Compound; Space group; Functional; Result
Gd2HfS5; Pnma, no. 62; r²SCAN; "electron density of states mass 0.88 m_e; effective density of conduction states at 300 K 2.1e+19 per cm³; distance to the next conduction band of its spin 0.25 eV; hole mass 0.69 m_e; hole density of states mass 0.66 m_e; effective density of valence states at 300 K 1.3e+19 per cm³"
Li6UTi2N6; P-31m; r²SCAN; "field gradient Vzz (Li) -0.10 ×10²¹ V/m²; field gradient's asymmetry (Li) 0.88; quadrupole coupling size (Li) 0.093 MHz; highest NQR line (Li) 0.052 MHz; field gradient Vzz (Ti) 0.37 ×10²¹ V/m²; field gradient's asymmetry (Ti) 0.00"
CaSb2Te4; R-3m, no. 166; r2SCAN+rVV10; "gap slope with pressure -128 meV/GPa; calculated gap slope with log volume 3.87 eV; calculated least direct gap slope with log volume 3.87 eV; hydrostatic bulk modulus 30.3 GPa"
Rb4HgCl6; R-3c, no. 167; r2SCAN+rVV10; "mean Bader charge (Rb) 0.86 e; mean Bader charge (Hg) 0.91 e; mean Bader charge (Cl) -0.73 e"
Sc6Ir5Cu; Cmmm, no. 65; r²SCAN; volume 16.6 Å³ per atom
heidornite (Na2Ca3B5O8(SO4)2(OH)2Cl); -; r2SCAN shifted to the HSE06 gap; "onset of direct absorption at 1 per μm 7.97 eV; calculated onset above band gap 0.46 eV; onset of direct absorption at 10 per μm 8.78 eV; direct absorption at 589 nm 0.00 per μm; efficiency of an ideal solar cell 0.5 μm thick by direct absorption 0.0 %"
KGdPdO3; C2/m; HSE06; calculated band gap 2.43 eV
La2ZnZrO6; R-3, no. 148; r²SCAN; "mean Bader basin volume (La) 18.4 Å³; mean Bader basin volume (Zn) 8.5 Å³; mean Bader basin volume (Zr) 9.6 Å³; mean Bader basin volume (O) 13.0 Å³"
Ti5NbMn4; P4/mmm, no. 123; r²SCAN; resistivity times mean free path along worst axis 82.6 ×10⁻¹⁶ Ω m²
Zr6AlTe2; P-62m; r²SCAN; "states at the Fermi level per eV per atom of its element (Zr 4d) 0.99; states at the Fermi level per eV per atom of its element (Al 3p) 0.13; states at the Fermi level per eV per atom of its element (Te 5s) 0.012; states at the Fermi level per eV per atom of its element (Te 5p) 0.072"
CaCu2Sn; P63/mmc, no. 194; r²SCAN; "quadrupole coupling size (Cu) 21.2 MHz; highest NQR line (Cu) 10.6 MHz; field gradient Vzz (Sn) 6.61 ×10²¹ V/m²; field gradient's asymmetry (Sn) 0.00"
SmZn12; I4/mmm; r²SCAN; "interband ε2 (0.5 eV) 60; interband ε2 (0.75 eV) 51; interband ε2 (1 eV) 41; interband ε2 (1.25 eV) 30; interband ε2 (1.5 eV) 31; interband ε2 (2 eV) 36"